## Ge2SeS [R3m], neutral Se vacancy, Se-rich
r2SCAN+rVV10 results
energy of formation: 2.20 eV

## LBGO (LaGeBO5) [#144], (10-10)-oriented surface, O termination above O, LaGe and O
DFT-r2SCAN results
average surface energy: 0.97 J/m2
energy of occupied surface states above the valence band maximum: 0.59 eV
average tensile surface stress (τ_11 + τ_22)/2: 2.0 N/m

## Pd0.033B0.967N [#194], disordered solid solution
r2SCAN+rVV10 results
remark: The cell didn't keep the structure that is given, since its atoms moved up to 1.3 Å from their sites, the atoms of one kind of site moved 0.32 Å together and it was strained by 11%, so its values are those of a distorted form
V/N: 9.1 Å³/atom

## Bi3SbTe6 [P21/m], Bi vacancy, site 2e at 0.42 0.25 0.86
r2SCAN+rVV10 with HSE06 band edges results
remark: further charges may be stable
charge-state transition level (+/3-) referenced to the VBM: 0.45 eV
charge-state transition level (+/3-) under the CBM: 0.49 eV